First-principles data

compound	symmetry	functional	superconducting temperature by isotropic Eliashberg theory, with spin-orbit coupling [K]
Sc<sub>6</sub>OsBi<sub>2</sub>	P-62m	isotropic Eliashberg theory in PBEsol, with spin-orbit coupling	2.2